MgPb2Se2Te [P-3m1, trigonal], under uniaxial strain of +2.4% in the [0001] direction / DFT (PBE) / directional harmonic mean hole mass ⟨1/m_h*⟩⁻¹ 0.232 m_0 / E(ε) − E(0) 2.610 meV per atom / longitudinal stress in uniaxial tension (+) or compression (−) 1.284 GPa
Ti2HfPb3O9 [P-3m1, trigonal] / DFT (PBEsol) / directional harmonic mean hole mass ⟨1/m_h*⟩⁻¹ 0.453 m_0
Pb2BiTaO6 [Pmm2] / r2SCAN meta-GGA (remark: doubtful) / directional harmonic mean hole mass ⟨1/m_h*⟩⁻¹ 1.473 m_0
Sc4Bi2SeTe8 [Cm, monoclinic] / PBE+D3(BJ) / directional harmonic mean hole mass ⟨1/m_h*⟩⁻¹ 0.342 m_0
proustite (silver thioarsenite), ε_biax = -2.4% in the (0001) plane / DFT (PBE) / directional harmonic mean hole mass ⟨1/m_h*⟩⁻¹ 0.647 m_0 / E(ε) − E(0) 2.477 meV per atom / mean biaxial stress (tension positive) -0.754 GPa
AgLi4Cl5 [R-3m, rhombohedral], under uniaxial strain of +2% in the [11-20] direction / DFT (PBE) (remark: doubtful) / directional harmonic mean hole mass ⟨1/m_h*⟩⁻¹ 2.829 m_0
MgGeNP [P3m1, trigonal] / LAK / directional harmonic mean hole mass ⟨1/m_h*⟩⁻¹ 0.397 m_0
Zn3S2Se [Cm, monoclinic] / r2SCAN meta-GGA / directional harmonic mean hole mass ⟨1/m_h*⟩⁻¹ 0.442 m_0
PbTiSr2O6 [Amm2, orthorhombic], at a pressure of 6 GPa / DFT (PBE) / directional harmonic mean hole mass ⟨1/m_h*⟩⁻¹ 1.171 m_0
NbTaLi2O6 [C2, monoclinic] / DFT (PBE) / directional harmonic mean hole mass ⟨1/m_h*⟩⁻¹ 1.557 m_0
Sc3AlN4 [R-3m], -1.5% uniaxial strain along [11-20], other dimensions held / LAK / directional harmonic mean hole mass ⟨1/m_h*⟩⁻¹ 0.431 m_0
Hg2Mg4SeSTe4 [C2, monoclinic] / DFT (PBEsol) / directional harmonic mean hole mass ⟨1/m_h*⟩⁻¹ 0.306 m_0
TaK2SbO6 [P4/mmm, tetragonal], at a pressure of 4 GPa / DFT (PBEsol) (remark: doubtful) / directional harmonic mean hole mass ⟨1/m_h*⟩⁻¹ 1.171 m_0
In2Sc3N5 [C2/m, monoclinic] / DFT (PBE) / directional harmonic mean hole mass ⟨1/m_h*⟩⁻¹ 0.447 m_0 / G_H 112.6 GPa / polycrystalline Young's modulus (Hill) 279.9 GPa
Mg5CdTe6 [C2, monoclinic], under uniaxial strain of -1% in the [010] direction / r2SCAN meta-GGA / directional harmonic mean hole mass ⟨1/m_h*⟩⁻¹ 0.510 m_0
BaCaHfZrO6 [I-4], -0.5% biaxial strain in the (100) plane / r2SCAN meta-GGA (remark: doubtful) / directional harmonic mean hole mass ⟨1/m_h*⟩⁻¹ 1.368 m_0